DFT results

PET-MAD-S 1.6 (machine-learned potential) gives Co4Ru5 (I4/mmm) (-1% uniaxial strain along [110]) a volume of 12.0 Å³/atom.